Simulation summary

Y3Pd4Ga4 (C2/m), Pb substituting for Ga, 1 in 12 by r2SCAN => a-axis lattice constant 8.234 Å, b 14.30 Å, unit-cell parameter c 4.181 Å, avg. dopant–NN distance (10 neighbors) 2.983 Å, volume change per atom 1.934 %